Computed values

Crystal, System, Method, Remark, Result
reaction H2* → 2 H* on Al-terminated θ-CuAl2(001) precovered with 21.9 H per nm², supercell area of 1.46 nm², rev-vdW-DF2, "the surface itself rearranges; the layer rearranges into a higher form than its reference, and a lower one may exist", H-H distance in the transition state (breaking bond) 1.09 Å; magnitude of the transition state's imaginary frequency (rigid slab) 1023 cm-1; net Bader charge on the adsorbate in the transition state -0.55 e; zero-point correction to the forward barrier 0.01 eV
"H2* dissociation to 2 H* on CoSi2(111) (Si-terminated, 9.9 Cl/nm² precoverage)", supercell area of 1.12 nm², rev-vdW-DF2, "the layer has a lower arrangement that the search missed; the barrier may be too high, as the path starts above the reactants' lowest state; the surface itself rearranges; counts from the reactant's rearranged layer; the top may be too high, as its layer is in a higher form than the reactant's; may include a further rebuilding of the surface; DFT didn't follow the whole path", H-H distance in the transition state (breaking bond) 0.76 Å; magnitude of the transition state's imaginary frequency (rigid slab) 254 cm-1; net Bader charge on the adsorbate in the transition state 0.00 e; zero-point correction to the forward barrier 0.03 eV
the reaction H2* + Cl* → HCl* + H* on Al/Cu-terminated η2-CuAl(001) (axes b < c < a), -, rev-vdW-DF2, -, H-H distance in the transition state (breaking bond) 3.10 Å; H-Cl distance in the transition state (forming bond) 1.30 Å; magnitude of the transition state's imaginary frequency (rigid slab) 128 cm-1; net Bader charge on the adsorbate in the transition state -0.58 e; zero-point correction to the forward barrier 0.02 eV